Compound  System  Method  Remark  Result
α-quartz SiO2(10-10) with 7.6 vicinal silanols per nm²  Cl atom (bonded to Al; accepting an H bond from O; one of 2 alike) of intact adsorbed AlCl3, coverage 0.76 per nm²  r²SCAN+rVV10  -  length of the Cl–Al bond 2.13 Å; H···A hydrogen-bond length (accepted from O) 2.23 Å; height relative to the topmost heavy atom of the surface before adsorption 2.4 Å
bare (001) surface of monoclinic HfO₂  Cl atom (bonded to Al, and to Hf of the surface) of intact adsorbed AlMe2Cl, surface coverage 0.95 nm⁻²  r²SCAN+rVV10  the surface is metastable, as it has a lower form; a bond of the surface opens  length of the Cl–Al bond 2.43 Å; interatomic distance of the Cl-Hf bond (adsorbate to substrate) 2.46 Å; height relative to the topmost heavy atom of the surface before adsorption 1.3 Å